a (11-22) grain boundary in Ru with O in hole 3; r2SCAN (our DFT code, on a learned potential's structure, grain ang: 15, mesh ang: 32, relaxed ang: 10); E_seg per defect -0.2 eV
Ru (10-15) GB + 2 C (interstitial, sites 1 and 3); r2SCAN (our DFT code, on a learned potential's structure, mesh ang: 32); E_seg per defect -1.26 eV
Σ13(510) grain boundary in molybdenum with carbon segregated to interstitial site 1; r2SCAN (our DFT code, on a learned potential's structure, coarse mesh); E_seg per defect -2.26 eV; boundary energy γ 0.53 J m-2
Σ13(134) grain boundary in tungsten with hydrogen segregated to interstitial site 2; r2SCAN (our DFT code, on a learned potential's structure, mesh ang: 45); E_seg per defect -0.95 eV; boundary energy γ 1.95 J m-2
2-fold supercell of the Cu Σ27(115) boundary doped interstitially with C at site 1; r2SCAN meta-GGA; E_seg per defect -0.97 eV; grain boundary expansion 0.292 Å
S-doped Mo Σ11(332) GB (interstitial site 1); r2SCAN (our DFT code, on a learned potential's structure, mesh ang: 32); E_seg per defect -2.47 eV
S-doped Cu Σ5(210) GB (interstitial site 1); r2SCAN (our DFT code, on a learned potential's structure, mesh ang: 32); E_seg per defect -1.20 eV; boundary energy γ -0.34 J m-2
a Σ13(134) grain boundary in Ir with C in hole 3 and F for its roomy atom and O for its tight atom; r2SCAN meta-GGA; E_seg per defect -1.27 eV; boundary energy γ 0.23 J m-2; grain boundary expansion 1.16 Å
a Σ11(113) grain boundary in Ir with N in hole 1; r2SCAN meta-GGA; E_seg per defect -1.21 eV; boundary energy γ -0.98 J m-2; grain boundary expansion 0.896 Å
a Σ27(115) grain boundary in Cu with its roomy atom taken out and its tight atom taken out; r2SCAN (VASP, on a learned potential's structure, cutoff ev: 450, mesh ang: 32); E_seg per defect -1.17 eV; boundary energy γ 0.815 J m-2
Mo Σ9(114) GB with O and C interstitials at sites 1 and 3, respectively; HSE06 (VASP, on a learned potential's structure, coarse mesh); E_seg per defect -2.06 eV; boundary energy γ -0.81 J m-2
Σ3(111) grain boundary in W (structure 2) with a vacancy at the compressed site; r2SCAN meta-GGA; E_seg per defect -4.24 eV; boundary energy γ 2.70 J m-2; grain boundary expansion 0.333 Å; area-specific resistance 1.078 fΩ m²
Σ13(134) molybdenum grain boundary containing one vacancy at the small-volume site per 2-fold cell; r2SCAN (our DFT code, on a learned potential's structure, mesh ang: 32); E_seg per defect -0.215 eV; boundary energy γ 2.879 J m-2
tungsten Σ5(100) twist boundary with interstitial nitrogen at site 2; r2SCAN (our DFT code, on a learned potential's structure, grain ang: 16, mesh ang: 32, relaxed ang: 10); E_seg per defect -3.27 eV; boundary energy γ 2.01 J m-2
(10-13) grain boundary in Ru with interstitial S at site 1; HSE06 (our DFT code, on a learned potential's structure, mesh ang: 24); E_seg per defect -0.99 eV
Rh Σ19(331) GB with F substituting for Rh at the open site; HSE06 (our DFT code, on a learned potential's structure, coarse mesh); E_seg per defect -2.70 eV; boundary energy γ -1.33 J m-2
Σ7 (123) CSL boundary in molybdenum with solute O in interstitial void 1; r2SCAN meta-GGA; E_seg per defect -2.59 eV; grain boundary expansion 0.495 Å
Ir Σ27(115) GB with interstitial B at site 1 and with S and Si substituting for Ir at the expanded and compressed sites respectively; LDA (VASP, on a learned potential's structure, mesh ang: 32); E_seg per defect -1.57 eV; boundary energy γ -0.1 J m-2
a (10-13) grain boundary in Ru, second form, with its tight atom taken out; r2SCAN meta-GGA; E_seg per defect -1.39 eV; boundary energy γ 2.117 J m-2; grain boundary expansion 0.446 Å
Ru (10-15) GB co-doped with S (interstitial position 3) and O (large-volume substitutional position); HSE06 (VASP, on a learned potential's structure, coarse mesh); E_seg per defect -1.43 eV
P-doped Rh Σ11(113) GB (interstitial site 1); HSE06 (our DFT code, on a learned potential's structure, coarse mesh); E_seg per defect -0.8 eV; boundary energy γ -0.49 J m-2
Σ11(113) grain boundary in cobalt with phosphorus replacing the host atom at the most spacious site; r2SCAN meta-GGA; E_seg per defect -0.24 eV; boundary energy γ 0.19 J m-2; grain boundary expansion 0.997 Å; area-specific resistance 0.976 fΩ m²